Computed values

Formula  Space group  System  Method  Remark  Surface energy [J/m²]
cubic CrFeSi (chromium iron silicide)  F-43m  (110) face, 16.8 Å thick  SevenNet-0 (machine-learned potential)  -  1.8
tetragonal Nb₄WSi₃ (niobium tungsten silicide)  I4/mcm  (101) face, 11.2 Å thick  r²SCAN+SOC  doubtful: it includes the strain energy of another functional's geometry  2.4
orthorhombic Cr-Co compound Cr₅Co (100) surface  Cmmm  5.9 Å thick  r²SCAN  doubtful: it includes the strain energy of another functional's geometry  2.9
tetragonal Au-Zn-Ga compound AuZn₄Ga (110) surface  P4/mmm  4.8 Å thick  r²SCAN+SOC  -  0.5